Al(EtCp) adsorbed on Al-terminated Ni2Al3(10-11) / detailed balance with unit sticking on optB88-vdW//rev-vdW-DF2 (remark: the same calculation in rev-vdW-DF2 missed its lab check on binding energies) / log10 of the thermal desorption rate constant k<sub>des</sub> in s⁻¹ at 200 °C -2.2 / log10 of the thermal desorption rate constant k<sub>des</sub> in s⁻¹ at 300 °C 1.2 / log10 of the thermal desorption rate constant k<sub>des</sub> in s⁻¹ at 400 °C 3.5
adsorbed Al(Me-amd)Cl<sub>2</sub> on the aluminum-terminated (100) face of NiAl, Me-amd: N,N'-dimethylacetamidinate / detailed balance with unit sticking on optB88-vdW//rev-vdW-DF2 (remark: the same calculation in rev-vdW-DF2 missed its lab check on binding energies) / log10 of the thermal desorption rate constant k<sub>des</sub> in s⁻¹ at 200 °C -16.6 / log10 of the thermal desorption rate constant k<sub>des</sub> in s⁻¹ at 300 °C -9.9 / log10 of the thermal desorption rate constant k<sub>des</sub> in s⁻¹ at 400 °C -5.3